{"formula": "CuAl", "sg": "Cmcm, #63", "xc": "DFT-PBEsol", "electronic DOS in a window of about ±0.2 eV centered on the Fermi energy [states/eV per atom]": 0.261, "mean Fermi speed [10⁵ m/s]": 10.69}
{"formula": "W3Pd2", "sg": "I4/mmm, #139", "case": "(110) plane strained biaxially by +3%", "xc": "AM05", "electronic DOS in a window of about ±0.2 eV centered on the Fermi energy [states/eV per atom]": 0.771}
{"formula": "La4RhLi3", "sg": "Pmm2, #25", "xc": "DFT-PBEsol", "electronic DOS in a window of about ±0.2 eV centered on the Fermi energy [states/eV per atom]": 1.077, "G_H [GPa]": 8.82, "Young's modulus (Voigt–Reuss–Hill average) [GPa]": 23.62, "Poisson's ratio (Voigt–Reuss–Hill average)": 0.339, "isotropic aggregate V_P [km/s]": 2.640, "polycrystalline shear wave velocity [km/s]": 1.302}
{"formula": "RuNi3Pt2", "sg": "P3m1", "xc": "GAM", "electronic DOS in a window of about ±0.2 eV centered on the Fermi energy [states/eV per atom]": 1.605, "spin polarization P close to the Fermi level [%]": -49.30, "highest spin magnetic moment among all atomic sites [Bohr magnetons]": 0.783}
{"formula": "LaNi", "sg": "Cmcm, #63", "case": "(001) in-plane biaxial strain of +2%, no out-of-plane cell relaxation", "xc": "DFT-r2SCAN", "electronic DOS in a window of about ±0.2 eV centered on the Fermi energy [states/eV per atom]": 0.847, "mean Fermi speed [10⁵ m/s]": 3.860, "energy difference ΔE with respect to the unstrained lattice [meV/atom]": 5.983, "average in-plane stress (tensile positive) [GPa]": 1.940}
{"formula": "Sc2Se", "sg": "P63mc, #186", "case": "in the unit cell of Sc2S", "xc": "SCAN", "electronic DOS in a window of about ±0.2 eV centered on the Fermi energy [states/eV per atom]": 0.908}
{"formula": "delafossite PdCoO2", "sg": "R-3m, #166", "xc": "PBEsol+U", "electronic DOS in a window of about ±0.2 eV centered on the Fermi energy [states/eV per atom]": 0.123}
{"formula": "TaIr3Al2", "sg": "P4/mmm, #123", "case": "P = 20 GPa", "xc": "HSE12s+SOC", "electronic DOS in a window of about ±0.2 eV centered on the Fermi energy [states/eV per atom]": 0.219}
{"formula": "β-MoGe2", "sg": "I4/mmm", "case": "+3% uniaxial strain along [100]", "xc": "DFT-HSE06", "electronic DOS in a window of about ±0.2 eV centered on the Fermi energy [states/eV per atom]": 0.059}
{"formula": "W4C3", "sg": "R-3m, #166", "xc": "DFT-HSE06", "electronic DOS in a window of about ±0.2 eV centered on the Fermi energy [states/eV per atom]": 0.373, "G_H [GPa]": 146.8, "Young's modulus (Voigt–Reuss–Hill average) [GPa]": 384.4, "C11 [GPa]": 517.6, "C12 [GPa]": 139.8, "C13 [GPa]": 305.8}
{"formula": "VFe2Ni3", "sg": "P4/mmm", "case": "+0.8% biaxial strain in the (001) plane", "xc": "DFT-PBEsol", "electronic DOS in a window of about ±0.2 eV centered on the Fermi energy [states/eV per atom]": 0.782, "spin polarization P close to the Fermi level [%]": -10.85, "highest spin magnetic moment among all atomic sites [Bohr magnetons]": 2.498, "energy difference ΔE with respect to the unstrained lattice [meV/atom]": 1.364, "average in-plane stress (tensile positive) [GPa]": 2.325}
{"formula": "Ti6Ge2Si", "sg": "P-62m, #189", "xc": "DFT-PBEsol", "electronic DOS in a window of about ±0.2 eV centered on the Fermi energy [states/eV per atom]": 0.547, "G_H [GPa]": 82.21, "Young's modulus (Voigt–Reuss–Hill average) [GPa]": 207.3, "C11 [GPa]": 263.8, "C12 [GPa]": 90.71, "C13 [GPa]": 102.4}
{"formula": "Ir7Ga", "sg": "Fm-3m, #225", "xc": "DFT-PBEsol", "remark": "doubtful", "electronic DOS in a window of about ±0.2 eV centered on the Fermi energy [states/eV per atom]": 0.801}
{"formula": "Fe4ZnGaN2", "sg": "P-6m2", "xc": "vdW-DF-cx", "electronic DOS in a window of about ±0.2 eV centered on the Fermi energy [states/eV per atom]": 1.030, "spin polarization P close to the Fermi level [%]": -50.69, "highest spin magnetic moment among all atomic sites [Bohr magnetons]": 1.467}
{"formula": "BaPt3Cu2", "sg": "P6/mmm, #191", "case": "uniaxial [0001] strain of +2.4%", "xc": "DFT-HSE06", "electronic DOS in a window of about ±0.2 eV centered on the Fermi energy [states/eV per atom]": 0.215, "energy difference ΔE with respect to the unstrained lattice [meV/atom]": 5.623, "tension-positive uniaxial stress [GPa]": 4.214}
{"formula": "TaCu2", "sg": "Fd-3m", "xc": "MS2", "electronic DOS in a window of about ±0.2 eV centered on the Fermi energy [states/eV per atom]": 1.767}
{"formula": "Fe3Co2Sn3", "sg": "R3m, #160", "case": "P = 3 GPa", "xc": "optPBE-vdW", "electronic DOS in a window of about ±0.2 eV centered on the Fermi energy [states/eV per atom]": 0.497, "spin polarization P close to the Fermi level [%]": 23.16, "highest spin magnetic moment among all atomic sites [Bohr magnetons]": 2.689}
{"formula": "La4MoSbSe2", "sg": "P2/m, #10", "xc": "DFT (LDA)", "electronic DOS in a window of about ±0.2 eV centered on the Fermi energy [states/eV per atom]": 0.954, "highest spin magnetic moment among all atomic sites [Bohr magnetons]": 0.000}
{"formula": "ruthenium oxide", "sg": "P42/mnm, #136", "xc": "DFT (LDA)", "electronic DOS in a window of about ±0.2 eV centered on the Fermi energy [states/eV per atom]": 0.572}
{"formula": "BaSrCrSnO6", "sg": "F-43m, #216", "case": "(001) plane strained biaxially by -1.5%", "xc": "DFT-PBEsol", "electronic DOS in a window of about ±0.2 eV centered on the Fermi energy [states/eV per atom]": 0.475, "spin polarization P close to the Fermi level [%]": 100, "highest spin magnetic moment among all atomic sites [Bohr magnetons]": 1.886, "energy difference ΔE with respect to the unstrained lattice [meV/atom]": 6.481, "average in-plane stress (tensile positive) [GPa]": -5.444}
{"formula": "CoSnAl2", "sg": "Cmcm, #63", "case": "in the unit cell of CoGaAl2", "xc": "HSE03", "electronic DOS in a window of about ±0.2 eV centered on the Fermi energy [states/eV per atom]": 0.281}
{"formula": "Ni3Cu2Al", "sg": "C2/m, #12", "xc": "TASK", "electronic DOS in a window of about ±0.2 eV centered on the Fermi energy [states/eV per atom]": 0.411}
{"formula": "ZrTiSi", "sg": "P4/nmm, #129", "xc": "mBEEF", "electronic DOS in a window of about ±0.2 eV centered on the Fermi energy [states/eV per atom]": 0.749}
{"formula": "Hf2O", "sg": "P-3m1", "xc": "DFT-r2SCAN", "electronic DOS in a window of about ±0.2 eV centered on the Fermi energy [states/eV per atom]": 0.223, "mean Fermi speed [10⁵ m/s]": 6.765, "G_H [GPa]": 114.0, "Young's modulus (Voigt–Reuss–Hill average) [GPa]": 285.6, "C11 [GPa]": 344.7, "C12 [GPa]": 111.4}
{"formula": "Ta3Ti3In2", "sg": "I4mm, #107", "xc": "DFT-HSE06", "electronic DOS in a window of about ±0.2 eV centered on the Fermi energy [states/eV per atom]": 0.495}
{"formula": "WCd6", "sg": "Fm-3m, #225", "xc": "optB88-vdW", "electronic DOS in a window of about ±0.2 eV centered on the Fermi energy [states/eV per atom]": 0.621, "G_H [GPa]": 39.95, "Young's modulus (Voigt–Reuss–Hill average) [GPa]": 103.8, "C11 [GPa]": 120.2, "C12 [GPa]": 69.34, "C44 [GPa]": 54.07}
{"formula": "RhPdAs", "sg": "P-62m", "case": "-1% uniaxial strain along [0001]", "xc": "DFT-PBEsol", "electronic DOS in a window of about ±0.2 eV centered on the Fermi energy [states/eV per atom]": 0.281, "energy difference ΔE with respect to the unstrained lattice [meV/atom]": 0.550, "tension-positive uniaxial stress [GPa]": -1.068}
{"formula": "V6CrGe", "sg": "Pm-3, #200", "xc": "DFT-PBEsol", "electronic DOS in a window of about ±0.2 eV centered on the Fermi energy [states/eV per atom]": 0.829}
{"formula": "θ-Al2Cu", "sg": "I4/mcm", "case": "-2.25% uniaxial strain along [100], other dimensions held", "xc": "DFT-PBEsol", "electronic DOS in a window of about ±0.2 eV centered on the Fermi energy [states/eV per atom]": 0.339, "energy difference ΔE with respect to the unstrained lattice [meV/atom]": 4.504, "tension-positive uniaxial stress [GPa]": -4.346}
{"formula": "VIr4Pd3", "sg": "I4/mmm, #139", "xc": "DFT-r2SCAN", "electronic DOS in a window of about ±0.2 eV centered on the Fermi energy [states/eV per atom]": 0.851, "G_H [GPa]": 137.4, "Young's modulus (Voigt–Reuss–Hill average) [GPa]": 354.3, "C11 [GPa]": 431.5, "C12 [GPa]": 216.9, "C13 [GPa]": 205.0}
{"formula": "La2OsRhSi4", "sg": "Amm2, #38", "case": "uniaxial [100] strain of +2%", "xc": "DFT-PBEsol", "electronic DOS in a window of about ±0.2 eV centered on the Fermi energy [states/eV per atom]": 0.463, "energy difference ΔE with respect to the unstrained lattice [meV/atom]": 3.973, "tension-positive uniaxial stress [GPa]": 3.252}
{"formula": "NbRu2Cu3Al2", "sg": "P3m1, #156", "xc": "DFT-PBEsol", "electronic DOS in a window of about ±0.2 eV centered on the Fermi energy [states/eV per atom]": 0.421}